Li6Pu2O7 (P-1); DFT-r2SCAN; ΔE_f -2.58 eV atom⁻¹
Au1 Cu1 Ta1 (P-6m2, #187); DFT-r2SCAN; ΔE_f -0.03 eV atom⁻¹
Bi1 K2 Pu1 Se4 (P2/m, #10); r2SCAN+rVV10; ΔE_f -1.38 eV atom⁻¹
Np1 O6 Se2 (P2₁/c, #14); DFT-r2SCAN; ΔE_f -1.77 eV atom⁻¹
B1 H6 N2 Na1 (P2₁/c, #14); DFT-r2SCAN; ΔE_f -0.26 eV atom⁻¹
La1 O6 Sr2 W1 (P-1, #2); r2SCAN+U; ΔE_f -3.04 eV atom⁻¹
Rb2NiCl6 (Fm-3m); r2SCAN+U+rVV10; ΔE_f -1.34 eV atom⁻¹
Ba8In6O17 (C2/m); DFT-r2SCAN; ΔE_f -2.31 eV atom⁻¹
Na2AgGdBr6 (C2); r2SCAN+rVV10; ΔE_f -1.63 eV atom⁻¹
K2Mn(SeO4)2·2H2O (P-1); r2SCAN+U; ΔE_f -1.38 eV atom⁻¹
As1 Be1 Li1 O4 (I-4, #82); DFT-r2SCAN; ΔE_f -2.12 eV atom⁻¹
Al1 Ge5 La12 (Immm, #71); DFT-r2SCAN; ΔE_f -0.61 eV atom⁻¹
Cu1 Ir1 La1 Zn1 (R3m, #160); DFT-r2SCAN; ΔE_f -0.44 eV atom⁻¹
RbSrBeBr5 (C2/c); r2SCAN+rVV10; ΔE_f -1.80 eV atom⁻¹
Mg8Cu2Zn (Immm); DFT-r2SCAN; ΔE_f -0.02 eV atom⁻¹
CaZn(SO4)2 (C2/m); DFT-r2SCAN; ΔE_f -1.96 eV atom⁻¹
Ac2 Np1 Rb3 S6 (C2/m, #12); r2SCAN+rVV10; ΔE_f -2.09 eV atom⁻¹
Al15 Ir7 Ti8 (Imm2, #44); DFT-r2SCAN; ΔE_f -0.90 eV atom⁻¹
Cl4 Cs1 Re1 (Ama2, #40); r2SCAN+rVV10; ΔE_f -1.44 eV atom⁻¹
Ag2 Ca5 Rh2 (Cmce, #64); DFT-r2SCAN; ΔE_f -0.29 eV atom⁻¹
F4 H1 N1 P2 (P2₁/c, #14); r2SCAN+rVV10; ΔE_f -1.77 eV atom⁻¹
Au1 Cu2 Sc1 (I4/mmm, #139); DFT-r2SCAN; ΔE_f -0.38 eV atom⁻¹
Br8 Mg1 Tl2 (C2/c, #15); r2SCAN+rVV10; ΔE_f -0.84 eV atom⁻¹
CsRbYb2P2 (P4mm); r2SCAN+rVV10; ΔE_f -0.97 eV atom⁻¹